Computed values

Si(100)-(2×1) with one NH₂ and one H coadsorbed on each dimer in a non-alternating arrangement along the row, surface Si atom (bonded to H and 2 Si, and to C of the adsorbate; 1.6 Å below the adsorbate-free surface's top heavy atom) beside reacted acetic acid (inserted into a surface Si-Si bond), 0.85 nm⁻² coverage
functional: r2SCAN+rVV10
remark: other products may be lower
internuclear distance of the silicon-hydrogen bond: 1.50 angstrom
smallest bond length d(Si–Si): 2.34 angstrom
upper end of the Si–Si bond-length range: 2.35 angstrom
distance from surface Si to the bonded C atom of the adsorbate: 1.95 angstrom

wurtzite CoO(0001) with 5.7 bridging OH per nm² (a model of cobalt's native oxide), reaction [C4H9S]* + HfCl4 → Cl* + [C4H9S]HfCl3 at a full inhibitor layer of butanethiol (bound by BuSH + OH* → C4H9S* + H2O; 5.7 per nm²), less one molecule per cell,, 1.40 nm² cell
functional: rev-vdW-DF2//r2SCAN+rVV10
remark: not checked against measurements; from a constrained structure, not a true saddle; the constraint may raise the top; the products lie above the transition state; this method nearly closes the oxide's gap
transition-state level, with the zero of energy at the separated reactants: 0.73 eV

H-transfer step from adsorbed CH₂C(C)O to the Mo(110) surface, CH₂C(C)O* → CHC(C)O* + H*
functional: harmonic transition-state theory on optB88-vdW//rev-vdW-DF2
remark: the same calculation in rev-vdW-DF2 missed its lab check on barriers
200 °C forward rate constant, log10(k/s⁻¹): 2.9
300 °C forward rate constant, log10(k/s⁻¹): 4.6
400 °C forward rate constant, log10(k/s⁻¹): 5.9
log₁₀(k_−1/s⁻¹), reverse step, per site with θ = 1 for each reacting adsorbate, T = 300 °C: 5.0

gaseous MoPhF5, name: pentafluoro(phenyl)molybdenum
functional: ωB97X-D3(BJ)
Hirshfeld atomic charge of Mo: 1.05 e
Hirshfeld charge on the phenyl ligand: 0.00 e
least positive fluorine partial atomic charge (Hirshfeld): -0.22 e
highest q_Hirshfeld among the F atoms: -0.21 e